At the rev-vdW-DF2 level, Bi2Te2ICl (P3m1, no. 156) shows a V/N of 36 Å³ per atom.
At the MACE-MPA-0 (machine-learned potential) level, LaCo (P6_3/mmc, no. 194) (+1% biaxial strain in the (0001) plane) shows a V/N of 23 Å³ per atom.
According to DFT (PBEsol), VHf3S4Te4 (P3m1, no. 156) has a magnetic moment of 0.1 μB/atom.
At the DFT (PBEsol) level, BAl4P4As (R3m, no. 160) shows a ΔHf of -0.3 eV atom⁻¹.
According to DFT-LDA, Mn2PtPdNi2 (P4/mmm) (at 6 GPa) has a magnetic moment of 1.2 μB/atom.
At the r2SCAN+D3(BJ) level, C4H5N3O5 (P-1, no. 2) (at 1 GPa) (remark: doubtful) shows a hole effective mass mh* harmonically averaged over directions of 3.108 m₀.
At the r2SCAN+rVV10 level, Cu2MoSe4 (I-42m, no. 121) (+1.2% shear strain between [100] and [001]) shows an onset of the high-absorption region (α ≥ 10/μm) of 1.630 eV, a reflectance at 589 nm of 34.41 %, a refractive index at 589 nm of 3.326, an extinction coefficient at 589 nm of 1.253, a refractive index at 193 nm of 1.613 and an extinction coefficient at 193 nm of 0.990.
At the DFT (r2SCAN) level, Ba3Sr3Pb2SbGe3 (C2, no. 5) (-2% biaxial strain in the (010) plane) shows a cell length a of 10.10 Å, a length of lattice vector b of 12.43 Å, a unit-cell edge length c of 6.636 Å, a crystallographic density Dx of 5.827 g/cm3, a mean nearest-neighbour (NN) spacing of 3.128 Å and a distance from germanium to the closest atom in its first coordination shell of 2.857 Å.
At the HSE06+D3 level, N2O (dinitrogen monoxide) (Pnma, no. 62) (at 2 GPa) shows a cell length a of 5.782 Å, a length of lattice vector b of 5.369 Å, a unit-cell edge length c of 5.220 Å, a crystallographic density Dx of 1.804 g/cm3, a mean nearest-neighbour (NN) spacing of 1.144 Å and a distance from oxygen to the closest atom in its first coordination shell of 1.186 Å. When N2O (solid, Pa-3) at ambient pressure is measured, the density is 1.605 g/cm³ (78 K).
At the DFT-LDA level, MgCd2HgS4 (I-42m) (+0.8% uniaxial strain along [100]) shows an electron band mass of 0.12 m₀.
At the MACE-MPA-0 (machine-learned potential) level, VNi2Ga (P4/mmm, no. 123) shows an elastic tensor component C44 of 100.4 GPa, a Hill-averaged Poisson ratio of 0.327, a vL (polycrystal) of 5.580 km s⁻¹, an aggregate shear-wave velocity VS of 2.830 km s⁻¹ and a θD^el of 410.5 K.
According to DFT (r2SCAN), ScTe2 (Immm) (+1.5% uniaxial strain along [010], other dimensions held) (remark: doubtful) has an E_strain of 2.097 meV/atom.
At the DFT (r2SCAN) level, BaPtZn3 (Pm-3m, no. 221) shows an electronic density of states near the Fermi level (within about 0.2 eV) of 0.431 states/eV per atom, a G_Hill of 28.96 GPa, a modulus of elasticity (Hill average) of 76.46 GPa, an elastic tensor component C11 of 192.8 GPa, an elastic tensor component C12 of 9.83 GPa and an elastic tensor component C44 of 9.90 GPa.
At the hybrid DFT (HSE06) level, AgTlO2 (R-3m) (remark: doubtful) shows a theoretical band gap of 0.2 eV.
According to r2SCAN+D3(BJ), TaSn2Pt2Se10 (P-3m1, no. 164) (-0.8% uniaxial strain along [1-100]) has a V/N of 23 Å³ per atom.
According to DFT (r2SCAN), Ta4InSnC2 (P-6m2) has a ΔHf of -0.4 eV atom⁻¹.